- W [Im-3m], N migration by the interstitial mechanism, under 1 bar of N2, as if the solution stayed dilute and no compound formed: r2SCAN + harmonic transition-state theory (remark: this method missed its lab check on diffusivities) common logarithm of the permeability coefficient in atoms per metre per second at 100 °C -13.8, common logarithm of the permeability coefficient in atoms per metre per second at 400 °C 0.3, common logarithm of the permeability coefficient in atoms per metre per second at 800 °C 7.0
- F-terminated Si(100)-(2×1) (one F per dimer atom), surface Si atom (bonded to F and 2 Si, and to O of the adsorbate; 1.4 Å below the adsorbate-free surface's top heavy atom) beside reacted acetic acid (inserted into a surface Si-Si bond), adsorbed at a surface density of 0.85 × 10¹⁴ per cm²: r2SCAN ΔSCF on r2SCAN+rVV10 geometries (remark: other products may be lower) BE(Si 2p3/2) relative to E_vac of the surface prior to adsorption (single-line experimental calibration) 107.39 eV, E_B(Si 2p3/2) − E_B(substrate Si 2p3/2) 1.85 eV, initial-state contribution to the Si 2p3/2 core-level shift relative to the substrate peak 1.02 eV, ΔBE_final(Si 2p3/2) vs. substrate peak 0.83 eV
- clean Cu2O(111) surface, ordered monolayer of the amine C12H27N (R-NH2 → RNH2*, R = dodecyl), surface density 4.84 molecules per nm², 3 in each cell: rev-vdW-DF2 (remark: this kind of calculation missed its lab check; such tilts were far too large; a non-stoichiometric surface may be more stable; not every molecule is bonded to the surface; includes a rearrangement of the surface) mean chain tilt from the substrate normal 32.7 °
- Al(N(CH3)2) adsorbed on Mo(110): optB88-vdW//rev-vdW-DF2 (remark: the same calculation in rev-vdW-DF2 missed its lab check) formation energy relative to Al(s), CH4(g), NH3(g) and H2(g) 0.01 eV
- Sc_W in free-standing monolayer 2H-WS2: hybrid DFT (HSE06) (remark: such sites, shapes and spins missed their lab check) minimum Sc–S distance for defect charge -1 2.50 Å, Bader (QTAIM) charge of the Sc atom, q = -1 1.71 e, total magnetic moment (spin only) in charge state -2 1 μB, minimum Sc–S distance for defect charge -2 2.50 Å, Bader (QTAIM) charge of the Sc atom, q = -2 1.70 e
- intermediate of the gas-phase oxygen transfer WO3 + CO → WO2 + CO2, S = 0, new bonds formed and old bonds not yet broken: r2SCAN-D4//ωB97X-D3(BJ) (remark: not checked against measurements) ΔH(298 K) relative to separated reactants -107.6 kJ/mol
- Au1 Ca1 Cd1 [#62], at the r2SCAN equilibrium geometry, lattice constants ordered b < a < c: HSE06 + Boltzmann transport with a constant mean free path (remark: not checked against measurements) three-axis-averaged transverse orbital Δρ/ρ(0) at Bℓ = 100 T nm (ℓ the mean free path) 3.4 %, three-axis-averaged transverse orbital Δρ/ρ(0) at Bℓ = 1000 T nm (ℓ the mean free path) 60 %, relative resistivity change from orbital motion in a longitudinal magnetic field, averaged over three axes at Bℓ = 100 T nm 1.5 %, relative resistivity change from orbital motion in a longitudinal magnetic field, averaged over three axes at Bℓ = 1000 T nm 21 %
- one nickel atom on free-standing graphene with a six-atom hole (one ring) whose 6 rim atoms are replaced by oxygen: rev-vdW-DF2 on r2SCAN+rVV10 geometries (remark: the same calculation in r2SCAN+rVV10 missed its lab check; the saddle is unconfirmed) transition-state energy relative to the isolated atom, for passage through the sheet -0.31 eV, energy at the top of the pass-through path measured from the adatom state on the pristine monolayer 1.20 eV
- CH2NCH adsorbate on Ir(111): rev-vdW-DF2 closest C(ads)–Ir(surf) contact 2.08 Å, closest N(ads)–Ir(surf) contact 2.05 Å, largest C-H bond length inside the adsorbate 1.10 Å, largest C-N bond length inside the adsorbate 1.42 Å
- gaseous Al(NEtMe)3, name: tris(ethylmethylamido)aluminium: ωB97X-D3(BJ) Al Hirshfeld charge 0.57 e, Hirshfeld charge on each ethylmethylamido ligand -0.19 e
- aqueous cleavage of the Si-O bond of Si(OSiH3)2(CH3)-OSiH3 (a cluster model of a low-k organosilicate) by H2O2 (keeping its O-O bond), 3 additional explicit water molecules, 1 M etchant, associative mechanism: PBE0-D3(BJ)/SMD//B3LYP-D4 (remark: this method missed its lab check; the change with temperature is unreliable) lg(k/s⁻¹) per bond from Eyring theory at 80 °C and c(etchant) = 1 mol/L -5.0
- gas-phase reaction MoF2 → MoF + F: ωB97M(2)//PBE0-D3(BJ) bond dissociation enthalpy (BDE) at 298 K 514.0 kJ/mol
- trigonal YOF, arsenic-for-fluorine substitution: G0W0@r2SCAN + r2SCAN relaxation energies (remark: an unsure finite-size correction; the host's gap may be too narrow; not converged with the cell's size; not checked against measurements) (4+/2+) level relative to the valence band maximum 3.13 eV
- Si nitride Si-N bond cleavage by NH2O⁻ (Si(NHSiH3)3-NH2 cluster, aqueous phase), 3 additional explicit water molecules, 1 M etchant, associative mechanism: r2SCAN-D4/SMD//B3LYP-D4 (remark: this method missed its lab check) G_rel of the 3rd intermediate (adduct, T = 25 °C, zero at isolated reactants) 37.5 kJ/mol, ΔG(isolated reactants → Si–N cleavage TS4) at 25 °C 39.7 kJ/mol, relative Gibbs energy of the post-reaction complex (25 °C, separated reactants as zero) -33.0 kJ/mol
- clean RuAl(110), Si atom (in C4H12N2Si; bonded to 2 N, and to 2 Ru and Al of the surface) of reacted SiH2(NMe2)2 (split into C4H12N2Si (on Al and Ru) and 2 × H (on Ru)), adsorbed at a surface density of 1.00 × 10¹⁴ per cm²: r2SCAN ΔSCF on r2SCAN+rVV10 geometries (remark: not checked against measurements; other products may be lower) core-level Si 2p3/2 binding-energy shift (relative to Si bonded to 2 H and 2 N in gaseous SiH2(NMe2)2, after adding the adsorbate-free surface's work function) -1.58 eV, initial-state part of the Si 2p3/2 shift (relative to Si bonded to 2 H and 2 N in gaseous SiH2(NMe2)2, after adding the adsorbate-free surface's work function) 1.40 eV, final-state (screening) part of the Si 2p3/2 shift (relative to Si bonded to 2 H and 2 N in gaseous SiH2(NMe2)2, after adding the adsorbate-free surface's work function) -2.98 eV
- zinc blende SiGe, interstitial fluorine atom, an ordered alloy, charge 0, spin 1/2, about Cs symmetry, nucleus: Si with 4 Ge at 2.38 to 2.40 Å, 5.51 Å from the atom with the most spin, mean of 2 alike: PBEsol on HSE06 geometries (remark: this charge is never the stable one) N↑ − N↓ in the atom's Voronoi cell 0.022 electrons
- H3PO4-induced splitting of Si(OH)3-NHCH3 (SiCN model cluster) at its Si–N bond under aqueous conditions, 3 additional explicit water molecules, 1 M etchant, associative mechanism: B3LYP-D4/C-PCM (remark: this method missed its lab check; ωB97M-V's Si-N barriers are far below those from measured etch rates) free energy rise between the two structures that determine the ωB97M-V barrier (25 °C) 21.9 kJ/mol
- clean Co(0001), reaction Ta(NMe2)5 → C10H29N5Ta* + H* (by C-H scission; Ta(NMe2)5 = pentakis(dimethylamido)tantalum), cell footprint 0.84 nm², gas pressure set to 10 Pa: transition-state theory on r2SCAN+rVV10 (remark: this method missed its lab check on sticking probabilities; crowded by its periodic images) Arrhenius parameter E_a for the rate constant from the adsorbed state at 250 °C 0.28 eV, log10 of the prefactor of the reaction from the adsorbed state in s⁻¹ at 250 °C 12.6, log10 k_fwd (k_fwd in s⁻¹, adsorbed reactant) at 250 °C 9.9, log10 of the reverse rate constant in s⁻¹ at 250 °C 5.4, log10 of the probability of reaction per gas-surface collision at 250 °C 0.0
- hydroxylated α-Al2O3(0001) surface (15.3 bridging OH nm⁻²), reaction O-H* + SiH3(NSi2H6) → O-SiH3* + disilazane (first ligand exchange), lateral cell area of 1.37 nm²: RPBE//r2SCAN+rVV10 (remark: r2SCAN+rVV10 missed its lab check on barriers) barrier height referenced to the adsorbed state 1.14 eV, ΔE_TS with reactants at infinite separation as reference 1.50 eV, reverse barrier height with respect to the products in their adsorbed state 1.44 eV, overall reaction barrier, maximum energy rise from any state to a subsequent state, including product desorption 1.52 eV
- orthorhombic antipolar HfO2 (space group No. 61, Pbca) containing tellurium on 12.5% of its cation sites, zero pressure, one Hf28Te4O64 SQS: HSE06 on r2SCAN+rVV10 geometries (remark: not checked against measurements) energy of the highest filled state with respect to the polar Pca2_1 phase's, with the anions as the alignment reference 0.06 eV, conduction band edge relative to that of the polar Pca21 phase, with levels aligned at the anions -0.16 eV
- the gas-phase reaction Co(EtCp)2 → Co(EtCp)(CH3) + cyclo[C(CH2)CHCHCHCH]: RPBE//PBE0-D3(BJ) (remark: not checked against measurements; a ground state's spin is unsure) reaction enthalpy Δ_rH at T = 298 K 244.4 kJ/mol
- rutile TiO2 with 1 Si for Ti in 8 formula units, (110) film clamped to the lattice of IrO2, space group Cm, the ideal rutile cell's axes a ≤ b: r2SCAN+rVV10 (remark: not checked against measurements; for one orientation of the dopants; undoped rutile TiO2 comes out much too soft; includes local shifts around the defects) polar displacement parallel to a averaged over titanium sites 0.025 Å, mean Ti polar displacement ⟨u_b⟩ 0.025 Å, mean Ti polar displacement ⟨u_c⟩ 0.221 Å
- amorphous GaZnO_x (Ga/Zn = 1/2), Zn atom (bonded to 4 O at 1.95 to 2.05 Å), undefected host, quenched structure no. 1: LAK on r2SCAN geometries (remark: such values missed their lab check; a learned potential made the glass; the sign means little, as η is near 1) C_Q(⁶⁷Zn) -20.5 MHz
- low-density a-InGaZnO4 (ρ = 5.24 g/cm³), In atom (with a share of the trapped electrons; neighbours O at 2.16, 2.18, 2.20 and 2.29 Å; nearest metal Ga at 2.64 Å; 2.96 Å from the defect) at interstitial H (charge -1; as a hydroxyl; nearest metals Zn at 2.7 Å, In at 2.8 Å, Ga at 2.8 Å, In at 3.0 Å and Zn at 3.1 Å): DFT (r2SCAN) (remark: not checked against measurements; a learned potential made the glass; metals trap two of the electrons, and in HSE06 such forms are almost never as stable as charge +1; includes a lasting rearrangement of the glass; without the cell's charged background, about 0.2 eV higher per unit of positive charge; with the core hole its sign may differ) initial-state indium 1s core-electron binding energy minus its mean value in the film without defects -0.19 eV, initial-state In 1s core-level shift (CLS) from the same atom's binding energy in the pristine structure 0.15 eV
- hydroxylated α-cristobalite SiO2(101) (4.9 single silanols/nm²), HfCl4 adsorbed, slab cell with a surface area of 1.63 nm²: transition-state theory on ωB97M-V//r2SCAN+rVV10 (remark: not checked against measurements) Arrhenius desorption activation energy of the intact molecule at 250 °C 1.16 eV, log10 of the molecular desorption rate constant in s⁻¹ at 150 °C 4.1, log10 of the molecular desorption rate constant in s⁻¹ at 250 °C 6.8, log10 of the molecular desorption rate constant in s⁻¹ at 350 °C 8.5, log10 of the molecular desorption rate constant in s⁻¹ at 450 °C 9.8
- baddeleyite-type HfO2, bromine-for-oxygen substitution, O site, CN = 3 (Hf), d_avg = 2.08 Å, M = 0 μB (q = +1), 1 μB (q = 0): HISS (remark: such values missed their lab check) Franck–Condon shift d_FC in charge state +1, from the geometry of charge state 0 1.06 eV, Huang-Rhys parameter for charge state +1, from the relaxed geometry of charge state 0 27, effective vibrational energy ħΩ of the charge +1 state along the +1/0 configuration coordinate 33 meV, effective vibrational energy ħΩ of the charge 0 state along the +1/0 configuration coordinate 30 meV
- CsCl-type IrAl(110) with one adsorbed Ir atom per cell, 101 Å² surface cell: LAK + Boltzmann transport (remark: the same calculation in r2SCAN missed its lab check on pure metals; a wider cell would probably scatter more) surface diffuseness 1 − p (0 = fully specular) 0.328, resistivity increase due to surface scattering times film thickness, per surface, for thick films, averaged over the direction of current flow 16.02 μΩ cm nm, resistivity size-effect coefficient per surface, Δρ × t, thick-film limit, transport along [001] 5.69 μΩ cm nm, resistivity size-effect coefficient per surface, Δρ × t, thick-film limit, transport along [1-10] 26.65 μΩ cm nm, diffuse surface scattering cross section per defect 4.3 Å², increase in ρt over the clean surface, normalized to 1 defect per nm² 2.12 μΩ cm nm
- β-phase Si3N4(0001) covered by 6.0 OH and 6.0 NH per nm², reaction O-H* + Hf(NMe2)4 → O-Hf(NMe2)3* + HNMe2 (Hf(NMe2)4 = tetrakis(dimethylamido)hafnium), cell footprint 1.50 nm², gas pressure set to 10 Pa: transition-state theory on rev-vdW-DF2//r2SCAN+rVV10 (remark: this method missed its lab check on sticking probabilities; a lower path may exist; the slab has a lower form) log10 of the reverse rate constant in s⁻¹ at 250 °C 8.9, log10 of the probability of reaction per gas-surface collision at 250 °C 0.0
- wurtzite AlN alloyed with Zn and Mo at 12.5% and 4.17% of the cation sites, respectively, zero pressure, one Al40Zn6Mo2N48 SQS: DFT (PBEsol) (remark: the gap is narrow, which makes responses unsure) basal-plane static dielectric constant at fixed strain 10.03, static dielectric constant along c at fixed strain 12.80
- TiSi2 [Fddd], randomly placed B atoms on Si sites, 11.9 per 100 lattice sites, or 18% of the Si sites: DFT (PBEsol) atomic RMSD from ideal lattice sites 0.30 Å, largest principal strain against the perfect crystal at equal volume (in any cell, uncertain by up to 2 points) 0.8 %
- gaseous Re(CF3)(CO)5: ωB97M-V//PBE0-D3(BJ) spin multiplicity of the ground state 1
- amorphous Ta2O5 with 4.7 OH per 100 Å² of surface, reaction O-[C3H9Si]* + Ru(EtCp)2 → O-Ru(EtCp)* + [C3H9Si]EtCp (Ru(EtCp)2 = bis(ethylcyclopentadienyl)ruthenium) at a full inhibitor layer of (dimethylamino)trimethylsilane (bound by SiMe3(NMe2) + H* → SiC3H9* + C2H7N; 3.9 per nm²), less one molecule per cell,, cell footprint 1.27 nm², gas pressure set to 10 Pa: transition-state theory on optB88-vdW//r2SCAN+rVV10 (remark: not checked against measurements; a higher saddle may lie on the way; crowded by its periodic images; from a constrained structure, not a true saddle; one patch of a glass that a learned potential made; the slab has a lower form; with estimated vibrations) log10 k_fwd (k_fwd in s⁻¹, adsorbed reactant) at 250 °C -17.4